First-principles data

Calculations on interstitial C (C_{i}) in titanium disilicide [Cmcm, no. 63] (another low-lying configuration, carbon surrounded by 3 silicon and 2 titanium atoms, 1.77 Å from the nearest titanium position in the pristine host) with r²SCAN yield a nearest C–Si separation of 1.88 Å and a nearest C–Ti separation of 2.00 Å.